Computed values

r²SCAN+rVV10 gives a single Ti adatom on α-cristobalite SiO2(101) with 4.9 F per nm² (not reacted with the substrate) (remark: this method missed its lab check; rests on an intact structure that is metastable against reacting with the surface) an energy required to remove the adatom from the surface to vacuum as a free atom of 0.25 eV. HSE06 (partly with r²SCAN force constants) + T-matrix and Boltzmann transport predicts that N incorporated on the O sublattice (NO) in cassiterite (O2Sn) (uncharged, spin moment 1 μ_B per defect, 1e20 defects per cm³) (remark: the same calculation in r2SCAN missed its lab check; leaves out scattering by the defect's spin or reorientation) has a mean phonon-defect scattering rate τ⁻¹ at 1.5 THz from the force-constant perturbation V_K alone of 0.10 ns⁻¹, a mean phonon-defect scattering rate τ⁻¹ at 2 THz from the force-constant perturbation V_K alone of 0.38 ns⁻¹, a mean phonon-defect scattering rate τ⁻¹ at 3 THz from the force-constant perturbation V_K alone of 3.4 ns⁻¹, a mean phonon-defect scattering rate τ⁻¹ at 4 THz from the force-constant perturbation V_K alone of 6.1 ns⁻¹, a mean phonon-defect scattering rate τ⁻¹ at 6 THz from the force-constant perturbation V_K alone of 5.3 ns⁻¹ and a mean phonon-defect scattering rate τ⁻¹ at 8 THz from the force-constant perturbation V_K alone of 21 ns⁻¹. scalar-relativistic r²SCAN gives an isolated pair of neutral C and Fe atoms (lowest electronic state found) a highest occupied orbital eigenvalue ε_H at 0.1 Å of -4.01 eV, a highest occupied orbital eigenvalue ε_H at 0.125 Å of -3.96 eV, a highest occupied orbital eigenvalue ε_H at 0.15 Å of -3.90 eV, a highest occupied orbital eigenvalue ε_H at 0.2 Å of -3.67 eV, a highest occupied orbital eigenvalue ε_H at 0.25 Å of -3.80 eV and a highest occupied orbital eigenvalue ε_H at 0.3 Å of -3.83 eV. r2SCAN gives an In atom (bonded to 6 O; 2.98 Å from the defect) at interstitial H (charge +1; as a hydroxyl; nearest metals Ga at 2.4 Å, Ga at 2.5 Å, In at 2.5 Å, Ga at 2.8 Å and Ga at 2.9 Å) in amorphous In-Ga mixed oxide with a molar In-to-Ga ratio of 1:5 (remark: not checked against measurements; a learned potential made the glass; without the cell's charged background, about 0.2 eV higher per unit of positive charge; with the core hole its sign may differ) an initial-state In 1s core-level binding energy shift relative to the In average in the defect-free film of 0.11 eV and an initial-state indium 1s core-electron binding energy minus that of the same atom without the defect of 0.18 eV. r²SCAN+rVV10 predicts that the removal of one surface atom as H2O(g) on α-Al2O3(0001) bearing 15.3 bridging OH groups per nm², after uptake of 4.4 HCl per nm² (surface area of 1.37 nm² per cell) (remark: not checked against measurements; an upper bound) has a lowest removal energy found among the sites, with any ligands supplied by the surface of 1.32 eV. PBEsol gives Ca and Zr co-doped wurtzite GaN (12.5% and 12.5% of cation sites, respectively) (0 GPa, Ga36Ca6Zr6N48 quasirandom supercell, single configuration, one polar domain) (remark: not checked against measurements) an e33 of 1.42 C/m2, an e31 of -0.49 C/m2, an e15 of -0.27 C/m2 and an e31,f of -1.14 C/m2. r²SCAN+rVV10 gives HfI4(ads) on bare monoclinic-phase WO3(001) (molecular adsorbate, areal density 0.92 nm⁻²) a shortest bond from adsorbate I to surface W of 3.21 angstrom, a shortest bond from adsorbate Hf to surface O of 2.09 angstrom and a largest change in Hf–I bond distance upon adsorption of 0.129 angstrom. HSE06 on r²SCAN geometries predicts that an O atom (bonded to 2 In and 2 Zn; 2.90 Å from the defect) at an O vacancy (charge 0; the missing O was bonded to 1 In and 3 Zn; nearest metals Zn at 1.7 Å, Zn at 1.8 Å, In at 2.0 Å, Zn at 2.4 Å and In at 3.3 Å) in amorphous In-Zn mixed oxide with a molar In-to-Zn ratio of 1:3 (remark: such values missed their lab check; a learned potential made the glass) has a nuclear quadrupole coupling constant C_Q of ¹⁷O of 2.64 MHz.